DFT (PBEsol) predicts that the point defect Pb_Si (site 3 of 3) in Y2Ir3GaSi4 (space group C222) (site fraction 1/12) has an average DOS within approximately ±0.4 eV of the Fermi level of 0.460 states/eV per atom. optB88-vdW gives the point defect I_S (site 1 of 3) in Li5GaS4 (space group P2_1/m) (site fraction 1/16) a computed maximum gap around the Fermi energy of 1.975 eV and a computed occupied-unoccupied gap of 0.260 eV.